Simulation summary

Q: What does r2SCAN+rVV10 give for a Mo atom (in F5Mo; bonded to 5 F, and to O of the surface) of reacted MoF6 (split into F5MoO (with O from the slab, on Hf) and F (on Hf)) on hydroxylated m-HfO2(001) at a bridging OH coverage of 7.6 nm⁻² (coverage 0.95 per nm²) (remark: other products may be lower)?
A: The minimum Mo–F bond length is 1.85 Å, the maximum Mo–F bond length is 2.15 Å, the bond length between adsorbate Mo and surface O is 1.66 Å and the height along the surface normal, measured from the adsorbate-free slab's topmost heavy atom is 2.8 Å.